Crystal, Space group, System, Theory, Remark, Result
monoclinic zirconium oxide, P2₁/c, "interstitial In (Inᵢ) diffusion, path: the lowest for long-range travel within one plane, charge +3", PBEsol, not checked against measurements, activation energy for migration 2.06 eV
diffusion of the Mo self-interstitial along the coincidence interface of tetragonal MoSi2(110) with two sheets of graphene, -, "matched at 4:13 surface cells, rotated by 13.9°, graphene strained by 2.1% and 1.8%", RPBE+D4, the same calculation in r2SCAN missed its lab check; an idealized interface; its dispersion energy is unsure, "migration energy barrier in the [1̄11] direction 0.89 eV; migration energy in the plane, orthogonal to [1̄11] 0.89 eV; migration barrier along the easiest direction, referenced to bulk -0.45 eV; migration barrier in the easiest direction minus the bulk's, plus the segregation energy -7.29 eV"
C1 N1 Ti2, I4₁/amd, "Ti diffusion via vacancies, ordered alloy, self-diffusion of a constituent element", optB86b-vdW on r2SCAN geometries, not checked against measurements; activation energies built on it missed their lab check, migration energy for three-dimensional diffusion 4.56 eV
the Ru adatom on Al-terminated Os2Al3-type Ru2Al3(001), -, "ideal cut, lowest-energy termination", RPBE, the same calculation in r2SCAN missed its lab check on pure metals' adatoms; uses lower magnetic states in which it wasn't relaxed, hopping barrier 1.34 eV; Q (E_f + Em) for the stoichiometric crystal at 300 °C 3.16 eV
TiN (titanium(III) nitride), Fm3̄m, "vacancy-mediated Al diffusion, replacing nitrogen, with a nitrogen-site vacancy as its partner", RPBE on r2SCAN geometries, not checked against measurements; activation energies built on it missed their lab check, "migration energy for three-dimensional diffusion 1.91 eV; peak energy of the highest impurity–vacancy exchange step, measured from the most strongly bound impurity–vacancy pair 1.18 eV"
Al vacancy on Al-terminated D513 Ni2Al3(10-11), -, "lowest-energy termination, no surface reconstruction", PBEsol, the same calculation in r2SCAN missed its lab check on pure metals' adatoms, "activation energy for migration along [010] 0.33 eV; Q∥ (E_f + Em) for diffusion parallel to [010], stoichiometric crystal at 300 °C 0.81 eV; migration energy perpendicular to [010] 1.02 eV; Q⊥ (E_f + Em) for diffusion perpendicular to [010], stoichiometric crystal at 300 °C 1.50 eV"
hcp elemental ruthenium, P6₃/mmc, "Sn–vacancy pair moving on the Ru sublattice, path: the lowest for long-range travel", PBEsol, -, activation energy for migration 2.68 eV
Al1 C1 Ta2, P6₃/mmc, "vacancy-mediated Ru diffusion, replacing aluminum, with an aluminum-site vacancy as its partner", r2SCAN, not checked against measurements; activation energies built on it missed their lab check, "activation energy for migration within the (001) plane 1.06 eV; peak energy of the highest impurity–vacancy exchange step, measured from the most strongly bound impurity–vacancy pair 1.06 eV"
Al self-interstitial migration along the CsCl-type RuAl Σ3[11̄0](111) STGB, -, -, r2SCAN, "not checked against measurements; the defect's lowest form includes an antisite, and might come apart", migration energy barrier in the [11̄0] direction 1.91 eV; migration energy barrier in the [112̄] direction 1.91 eV
diffusion of the Al self-interstitial along the Σ5 (210)[001] symmetric tilt grain boundary in L12 Al3Sc, -, -, PBEsol, not checked against measurements, "migration energy barrier in the [001] direction 0.29 eV; migration energy barrier in the [12̄0] direction 1.47 eV; migration barrier along the easiest direction, referenced to bulk 0.25 eV; migration barrier in the easiest direction minus the bulk's, plus the segregation energy -2.68 eV"
sinoite (disilicon dinitride oxide), -, "interstitial Cu (Cuᵢ) diffusion, path: the lowest for long-range travel along one line, charge +1", HSE06, not checked against measurements, "activation energy for migration 0.24 eV; activation volume for migration (positive when the barrier increases with pressure) 6.2 Å3; dE_m/dε for in-plane biaxial strain, (001) plane (ε > 0 in tension) -97 meV/%; dE_m/dε (uniaxial stress ∥ [100], tensile ε > 0) -4 meV/%"
Ni5Al3, Cmmm, "interstitial Ni, with the a axis shorter than b", RPBE, the same calculation in r2SCAN missed its lab check on diffusion in compounds, "energy barrier for migration in the a direction, Em 0.56 eV; Qa (E_f + Em), stoichiometric crystal at 300 °C 3.92 eV; diffusion barrier along [100] with the lowest metastable state along the pathway as the energy zero 0.16 eV; migration barrier along b 0.41 eV; b-axis diffusion activation energy, E_f + Em, stoichiometric crystal at 300 °C 3.76 eV; migration energy along the c axis 0.41 eV"
hafnon (hafnium(IV) silicate), -, "interstitial Ti (Tiᵢ) diffusion, path: the lowest for long-range travel along one line, charge +2", r2SCAN, not checked against measurements, activation energy for migration 0.28 eV; activation volume for migration (positive when the barrier increases with pressure) 0.7 Å3
Al1 Pt1, P2₁3, interstitial Pt, PBEsol, the same calculation in r2SCAN missed its lab check on diffusion in compounds, "activation energy for migration 0.90 eV; diffusion activation energy Q, E_f + Em, stoichiometric composition at 300 °C 5.05 eV"
zinc-blende carborundum, -, "interstitial In (Inᵢ) diffusion, path: the lowest for long-range travel, charge +3", PBEsol, not checked against measurements, "activation energy for migration 3.29 eV; activation volume for migration (positive when the barrier increases with pressure) 2.3 Å3; lowest slope of migration energy vs. tensile biaxial strain in the (001) plane among hop orientations -126 meV/%; strain derivative of the migration barrier for biaxial strain in the (001) plane (tensile positive), maximum over orientations 1 meV/%; min. dE_m/dε over orientations (uniaxial stress ∥ [110], tensile ε > 0) -164 meV/%; highest change in migration barrier per unit tensile strain over all orientations, uniaxial stress along [110] 76 meV/%"
wurtzite gallium mononitride, -, "interstitial W (Wᵢ) diffusion, path: the lowest for long-range travel within one plane, charge +2", PBEsol, not checked against measurements, activation energy for migration 0.94 eV
face-centered cubic aluminium, -, "Mn–vacancy pair moving on the Al sublattice, path: the lowest for long-range travel", RPBE, -, activation energy for migration 1.13 eV
WC, P-6m2, Co migration by the interstitial mechanism, optB86b-vdW on r2SCAN geometries, not checked against measurements, "activation energy for migration within the (001) plane 3.09 eV; upper bound on the migration barrier for three-dimensional diffusion 5.37 eV; formation energy of the highest transition state for Co migration, referenced to bulk Co 8.63 eV"
Rh, Fm-3m, "Al migration by the vacancy mechanism, path: the lowest for long-range travel, on Rh's site, paired with a vacancy of Rh", RPBE, -, activation energy for migration 1.50 eV
HfN, Fm-3m, "Na migration by the vacancy mechanism, on Hf's site, paired with a vacancy of Hf", optB86b-vdW on r2SCAN geometries, not checked against measurements; activation energies built on it missed their lab check, "migration energy for three-dimensional diffusion 4.18 eV; peak energy of the highest impurity–vacancy exchange step, measured from the most strongly bound impurity–vacancy pair 2.55 eV"
surface Ir vacancy on Ir/Si-terminated IrSi(010) (MnP structure), -, unreconstructed surface, r2SCAN, "this method missed its lab check on pure metals' adatoms; the perfect crystal would probably distort at 0 K; a lower path may exist; this ideal face wouldn't be stable in equilibrium; the crystal distorts easily, so it may depend on the cell", activation energy for migration along [100] 1.13 eV; migration energy perpendicular to [100] 2.57 eV
N3 Ta4, I4/mmm, "interstitial Ni (Niᵢ) diffusion, ordered phase of the alloy", PBEsol on r2SCAN geometries, not checked against measurements; a lower path may be missing, "activation energy for migration within the (001) plane 4.37 eV; upper bound on the migration barrier for three-dimensional diffusion 4.55 eV; formation energy of the highest transition state for Ni migration, referenced to bulk Ni 6.57 eV"
diffusion of the As interstitial or interstitialcy along the Σ7 (321)[-111] symmetric tilt grain boundary in diamond-cubic Si, -, charge state q = 0, PBEsol, not checked against measurements, "migration energy barrier in the [1̄11] direction 1.77 eV; migration energy barrier in the [14̄5] direction 1.77 eV; migration barrier along the easiest direction, referenced to bulk 1.53 eV; migration barrier in the easiest direction minus the bulk's, plus the segregation energy -1.30 eV"
alpha-Al2O3, R-3c, "N migration by the vacancy mechanism, path: the lowest for long-range travel, on O's site, paired with a vacancy of O, charge -1", DD-r2SCAN, not checked against measurements, activation energy for migration 5.56 eV